HSE06 predicts that Mg3NiIn3Ge2 (P-62m) (remark: doubtful: it includes the strain energy of another functional's geometry) has an E_form of -0.14 eV atom⁻¹.
PBEsol predicts that a (110) slab of tetragonal AgC₂Na (P4/mmm, tetragonal) (film thickness 15.8 Å) has an E_vac − E_VBM of 5.18 eV.
r²SCAN+D3(BJ) predicts that a (001) slab of monoclinic tin niobate (C2/c, monoclinic) (film thickness 8.3 Å) has an E_vac − E_VBM of 7.02 eV.
HSE06 predicts that a (112̄0) slab of trigonal IO₆PtRb (P312, trigonal) (film thickness 10.4 Å) has a calculated band-gap energy of 2.27 eV.
HSE06+D3(BJ) gives a sulfur substitutional on astatine (site 1 of 2) in rhombohedral At₂FLa (R3m, rhombohedral) (site fraction 1/14) a calculated maximum gap around the Fermi energy of 3.135 eV and a calculated gap between the highest occupied and lowest unoccupied levels of 0.000 eV.
PBEsol predicts that a film, in (101̄0) orientation, of MgO₆Sc₂Sn (film thickness ~9 Å, plane indexed on the ordered lattice) has an E_vac − E_VBM of 5.38 eV.
WC gives Ca2LaInSe2S2 (P2/m) a calculated band-gap energy of 0.00 eV.
PBEsol gives a (101̄0) slab of trigonal Mo₂Nb (P3̄m1, trigonal) (film thickness 3.9 Å) (remark: doubtful) a mean density of states in a window of roughly ±0.2 eV centred on EF of 1.030 states/eV per atom.
HSE06 predicts that a neutral Cu-on-Al antisite in PtNi2CuAl4 (Pmmm) (32-atom cell, from the pure elements) (remark: doubtful: it includes the strain energy of another functional's geometry) has an E_form of 0.98 eV.
LDA predicts that a neutral germanium monovacancy (site 6 of 6) in monoclinic Ge₆SSnTe₆ (Cm, monoclinic) (relative to the pure elements, supercell of 42 atoms) (remark: doubtful: it includes the strain energy of another functional's geometry) has an E_form of 0.61 eV.
BEEF-vdW predicts that an arsenic substitutional on germanium (next to 4 Ir and 2 Pt) in monoclinic Ge₄Ir₃Pt (Pm, monoclinic) (site fraction 1/16) (remark: doubtful: it includes the strain energy of another functional's geometry) has an energy of substitution of 0.15 eV.
r²SCAN gives a germanium substitutional on silicon in trigonal Si₃Zr₅ (P3̄1m, trigonal) (site fraction 1/18) a mean density of states in a window of roughly ±0.4 eV centred on EF of 0.478 states/eV per atom.
r²SCAN+SOC predicts that a (110) slab of tetragonal CuTiZr (I4mm, tetragonal) (film thickness 8.6 Å) (remark: doubtful: it includes the strain energy of another functional's geometry) has a surface energy σ of 1.99 J/m2.
optB88-vdW predicts that an aluminum substitutional on magnesium in orthorhombic LaMg₂Pd (Cmcm, orthorhombic) (site fraction 1/12) has a mean density of states in a window of roughly ±0.4 eV centred on EF of 0.548 states/eV per atom.
PET-OMAD-S (machine-learned potential) gives a (100) slab of tetragonal AgLaMgSi₂ (I4̄m2, tetragonal) (film thickness 8.5 Å) a surface energy σ of 1.11 J/m2.
r²SCAN gives the (11-20) surface of Sn3Ge4C (P3m1) (8.1 Å film) a mean density of states in a window of roughly ±0.2 eV centred on EF of 0.347 states/eV per atom.
LDA predicts that a tin substitutional on germanium (8-fold site) in trigonal Ge₉Pd₂₅ (P3̄, trigonal) (site fraction 1/9) has a mean density of states in a window of roughly ±0.4 eV centred on EF of 0.438 states/eV per atom.
HSE06 gives a platinum substitutional on silver in rhombohedral Ag₃NO₃Se (R3c, rhombohedral) (site fraction 1/12) a calculated maximum gap around the Fermi energy of 1.193 eV and a calculated gap between the highest occupied and lowest unoccupied levels of 0.000 eV.
PBEsol gives a (100) slab of monoclinic Hf₂Mg₃N₆Ti (C2/m, monoclinic) (film thickness 13.2 Å) an E_vac − E_VBM of 4.01 eV.
r²SCAN predicts that a (100) slab of orthorhombic CoMn (Pmma, orthorhombic) (film thickness 9.7 Å) has a surface energy σ of 3.20 J/m2.
HSE06 gives tetragonal ordered Hf₀.₅Zr₀.₅Ag (P4mm, tetragonal) an E_form of -0.12 eV atom⁻¹.
HSEsol gives a 2D slab of monoclinic CoMn₂O₆ (C2/m, monoclinic) (1 ML) (remark: not the ground state) a largest single-site spin moment (m_max) of 2.804 μ_B.
HSE06+D3(BJ) gives trigonal ordered PtSe₁.₆Te₀.₄ (P3m1, trigonal) a mean density of states in a window of roughly ±0.4 eV centred on EF of 0.253 states/eV per atom.
LDA predicts that a sheet of GeAs2 has a conduction band minimum below the vacuum level of 4.01 eV.
r²SCAN+SOC gives a neutral gallium-on-platinum antisite in trigonal Ga₂Pt₂Rh (P3̄m1, trigonal) (cell size N_atoms = 45) a mean density of states in a window of roughly ±0.4 eV centred on EF of 0.240 states/eV per atom.
HISS gives a (112̄0) slab of wurtsalt N₂ZnZr (film thickness 6.5 Å) an E_vac − E_VBM of 5.25 eV.
AK13 gives a neutral tellurium-on-selenium antisite in tetragonal ordered CaSe₀.₅Te₀.₅ (P4/mmm, tetragonal) (cell size N_atoms = 32) a calculated maximum gap around the Fermi energy of 2.955 eV and a calculated gap between the highest occupied and lowest unoccupied levels of 2.955 eV.
HSE06 gives a silver substitutional on gold (site 1 of 3) in rhombohedral Au₄Ca₃ (R3̄, rhombohedral) (site fraction 1/16) a mean density of states in a window of roughly ±0.4 eV centred on EF of 0.355 states/eV per atom.
MACE-MPA-0 (machine-learned potential) gives monoclinic As₂CaO₈Zr (C2/m, monoclinic) an E_form of -2.30 eV atom⁻¹.
HSE06 gives monoclinic NiSi₂V₂ (C2/m, monoclinic) a calculated band-gap energy of 0.00 eV.
r²SCAN+rVV10 predicts that a nickel substitutional on cobalt in tetragonal Co₂PdSc₃ (P4/mmm, tetragonal) (site fraction 1/8) has a mean density of states in a window of roughly ±0.4 eV centred on EF of 0.398 states/eV per atom, a spin polarisation of the electronic states near the Fermi level of 37.31 %, a M_tot per cell of 4.382 μ_B and a largest single-site spin moment (m_max) of 1.330 μ_B.
MACE-MPA-0 (machine-learned potential) gives the (111) surface of L12 PuPd3 (Pm-3m) (7.0 Å film) a surface energy σ of 1.18 J/m2.